formula	space group	method	resistivity ρ at 300 K [micro-ohm cm]
AlPtZr	P-62m	PBEsol + spin-orbit coupling	93.0
CaCu4P2	P42/mnm	DFT (r2SCAN)	17.0